First-principles data

Crystal & Theory & Result \\
\hline
NV⁻ center in 3C-SiC under (−0.9, +1.7, 0)% strain & PBE spin-spin tensor & D value 1610 MHz; transverse anisotropy parameter E 38.1 MHz \\
NV (q = −1) in diamond in the strain state (0%, +1%, −1%) & PBE (216 sites) & D value 2227 MHz; transverse anisotropy parameter E 6.66 MHz; contact hyperfine parameter a for ¹³C on site C1 119 MHz; dipolar coupling constant b for ¹³C on site C1 26.1 MHz \\